TaWO4 (P-6m2), biaxially strained by +1.5% in the (0001) plane, cell otherwise fixed by rVV10 (remark: doubtful) -> strain energy per atom 9.892 meV per atom
YGe2SbTe5 (P3m1), on the lattice of ScGe2SbTe5 by HSE06 -> calculated VBM–CBM gap 0.68 eV
BaPbSn2O6 (Amm2), -0.8% biaxial strain in the (001) plane by rev-vdW-DF2 -> atomic volume 14.0 Å3/atom
Co4GeSi3 (R3), at p = 8 GPa by SevenNet-0 (machine-learned potential) (remark: without LO-TO splitting) -> highest phonon wavenumber at q = 0 (without LO–TO splitting) 431 1/cm